Simulation summary

[DFT (LDA)] zinc germanium dinitride (#156) (remark: doubtful: it includes the strain energy of another functional's geometry): energy difference ΔE with respect to the Ima2 phase = -306.6 meV per atom